Calculations on LiGd2S3 (#15) with r2SCAN yield a maximum local magnetic moment of 7.06 μ_B, a net magnetization of 0.00 T, an absolute spin polarisation at the Fermi level of 0.0 % and an energy change from FM to the most stable non-FM ordering of -15 meV per magnetic atom.

Calculations on Pt5PbSi (#123) with r2SCAN yield a magnetic moment per atom of 0.00 μ_B/atom.

Calculations on SrRuPH (P4/nmm) with r2SCAN+rVV10 yield an atomic volume of 17.0 Å^3/atom.

With r2SCAN, we obtain for MgVPt2 (#123) a crystallographic density D_x of 12.90 g/cm^3, an E_hull (compound itself excluded from the hull) of 42 meV atom⁻¹, an atomisation energy per atom of 5.19 eV atom⁻¹ and a D(E_F) of 0.41 per eV per atom.

Calculations on Ti2PdSb3 (#115) with r2SCAN yield an atomic volume of 20.3 Å^3/atom.

Calculations on half-Heusler TiNiSn with an independent-particle absorption spectrum (r2SCAN, shifted to HSE06's gap) (remark: by direct transitions alone, 0.99 eV above the indirect gap) yield an absorption onset (α = 1 μm⁻¹) of 1.59 eV.

With r2SCAN+rVV10, we obtain for Cd2Os(CN)6 (#162) a static dielectric constant κ of 7.1.

With rev-vdW-DF2, we obtain for Sr2SnN (#63) a ΔH_f of -0.71 eV atom⁻¹.

Calculations on Ca3SnN (Pm-3m) with r2SCAN, from the Fermi surface yield a mean plasma energy ħω_p of 3.06 eV.

With r2SCAN, we obtain for Tl4OBr2 (#139) a ΔH_f of -0.71 eV atom⁻¹.

With r2SCAN, we obtain for Ti4In2CN (#164) a crystallographic density D_x of 6.32 g/cm^3, an E_hull (compound itself excluded from the hull) of -2 meV atom⁻¹, an atomisation energy per atom of 5.50 eV atom⁻¹ and a D(E_F) of 0.42 per eV per atom.

With r2SCAN, we obtain for YCu (#63) an integrated solar absorptance A_sol of an optically flat surface of 38 %, a localised surface plasmon Q factor (−ε_1/ε_2) for 555 nm light of 0.84, a reflectivity R(λ = 555 nm) of 58 %, a visible light transmittance of a film 10 nm thick of 41 %, a polarization contrast in reflectance at 555 nm of 35 points and an intermediate-to-maximum principal plasma frequency ratio of 0.91.

Calculations on GaRhO3 (#161) with HSE06 yield a theoretical smallest direct gap of 3.32 eV.

Calculations on CeSi (Pnma) with r2SCAN yield a ΔH_f of -0.74 eV atom⁻¹.

With r2SCAN, we obtain for Al2WO6 (#162) a ΔH_f of -2.83 eV atom⁻¹.

Calculations on BaSrTh2N4 (#187) with r2SCAN yield an ion-clamped dielectric constant (r²SCAN) of 7.41.